DFT results

When RuO₄(ads) on clean Ru(0001) (coverage 0.99 per nm², reacted: split into RuO2 (on Ru) and 2 × O (on Ru), 2 Ru-O bonds opened) is calculated with r²SCAN+rVV10 (remark: this method missed its lab check; other products may be lower), the ΔE_ads, reactive, from the gas phase (exothermic < 0) is -6.69 eV. When the Co–Au pair (neutral atoms, isolated) (screened-to-unscreened ratio of the internuclear potential, for the lowest state found) is calculated with scalar-relativistic r²SCAN (remark: not checked against measurements), the screening function φ(0.8 Å) is 0.0113 and the screening function φ(0.9 Å) is 0.00763.